Computed values

formula	space group	case	method	remark	result
BiSb₃Te₆	R3m	biaxially strained by -1.5% in the (0001) plane	CHGNet 0.3.0+D3(BJ) (machine-learned potential)	-	V/N 31.9 Å³ per atom
Nb₃AsP₂	Cm	-	PBE	-	shortest center-to-vertex distance in the P coordination polyhedron 2.520 Å; longest P–X distance (X = first-shell neighbor) 2.568 Å
ZrNbS₃Te	P3m1	-	LDA	doubtful: it includes the strain energy of another functional's geometry	formation energy -1.16 eV atom⁻¹
Cs₂Pb₂Cl₃Br₃	P4̄m2	-	PBE	-	formation energy -1.46 eV atom⁻¹